First-principles data

Ge2S3Se, sheet; GGA-PBEsol (remark: doubtful: the gap is so narrow that the bands may be crossed or inverted); calculated bandgap energy: 0.02 eV